Calculated properties

According to r²SCAN, Ag₃F₄K in Pm-3n, No. 223 has a closest Ag–F contact distance of 2.29 angstrom and a closest K–F contact distance of 2.81 angstrom.
According to r²SCAN, AgSSe in P2/m, No. 10 has a S–S nearest-neighbor distance of 2.01 angstrom, a Se–Se nearest-neighbor distance of 2.30 angstrom and a closest Ag–Se contact distance of 2.66 angstrom.
According to r²SCAN, WCrB2 in Amm2 has a B–B nearest-neighbor distance of 1.81 angstrom, a closest Cr–B contact distance of 2.25 angstrom and a closest W–B contact distance of 2.29 angstrom.
According to r2SCAN+rVV10, PrTe₆Tl₃Y₂ in C2/m, No. 12 has a closest Y–Te contact distance of 3.09 angstrom, a closest Pr–Te contact distance of 3.18 angstrom and a closest Tl–Te contact distance of 3.39 angstrom.